r2SCAN run on a-InGaZnO₄ cooled at a rate of 3 × 10¹² K/s, H on metal at an O vacancy holding two H (charge 0) (remark: such values missed their lab check, which had only other elements; a learned potential made the glass; some sites include a lasting rearrangement of the glass) finished: average absolute value of C_Q(²H) across 14 sites = 0.062 MHz, ²H C_Q magnitude (min. of 14 sites) = 0.040 MHz, max. absolute ²H QCC (C_Q, 14 sites) = 0.085 MHz, standard deviation (1σ) of the magnitude of the ²H quadrupolar coupling constant C_Q over 14 sites = 0.013 MHz